Computed values

r2SCAN on r2SCAN+rVV10 geometries run on pristine p(2×2)-reconstructed Si(100) with buckled dimers, surface Si atom (bonded to 3 Si, and to C of the adsorbate; 0.4 Å below the adsorbate-free surface's top heavy atom) beside intact adsorbed Pt(MeCp)Me3, surface coverage 0.85 nm⁻² (remark: partly dissociated, with a bond stretched by over 18%; at best metastable, as a reacted form is lower) finished: Bader charge on Si in the ground state = 0.49 e, Si Bader charge (core-hole state, incl. hole charge) = -0.72 e
r2SCAN on r2SCAN+rVV10 geometries run on amorphous SiO₂ surface with OH at an areal density of 4.1 nm⁻², Si atom (in H3OSi; bonded to 2 H and O, and to O of the surface) of the adsorbed product of the step O-SiH2I* + H2O → O-SiH2(OH)* + HI (earlier: SiH2I2 binds at O-H and loses I as HI), surface coverage 0.69 nm⁻² (remark: one small patch, and a learned potential made the glass; the surface is metastable, as it has a lower form; the product may have lower forms) finished: Bader charge on Si in the ground state = 2.94 e, Si Bader charge (core-hole state, incl. hole charge) = 2.63 e, extra electrons in the adsorbate's Bader volumes with the core hole relative to the ground state (overestimate of charge transfer) = 0.24
DFT (r2SCAN) run on beta-Si3N4 [P63/m], Ti on Si's site next to a vacancy of N, charge +1, on the N site with 3 Si at 1.73 Å (remark: the vacancy's electrons may be shared out unevenly) finished: Bader partial charge q on one silicon atom lying 2.2 Å from the defect center = 2.30 e, Bader partial charge q on one nitrogen atom lying 2.2 Å from the defect center = -2.01 e, Bader partial charge q on one silicon atom lying 2.3 Å from the defect center = 2.35 e, mean Bader charge on 2 N atoms at 2.3 Å from the defect centre = -2.00 e, Bader partial charge q on one nitrogen atom lying 2.6 Å from the defect center = -2.27 e, mean Bader charge on 2 N atoms at 2.9 Å from the defect centre = -2.30 e